When F on O's site next to Hf on Y's site in cubic Y2O3 [Ia-3] (charge -1, spin 1/2, on the Y site with 6 O at a mean 2.28 Å, about C1 symmetry, nucleus: Y with 5 O at 2.22 to 2.36 Å and 1 F at 2.32 Å, with the most spin) is calculated with DD-PBE0 on HSE06 geometries (remark: hardly checked against measurements for such a metal; the orbital term is left out, and may be large; the isotropic part lacks core polarization), the isotropic hyperfine constant a of yttrium-89 is -53.7 MHz and the axial component b of the ⁸⁹Y hyperfine tensor (where A∥ = a + 2b) is -3.03 MHz.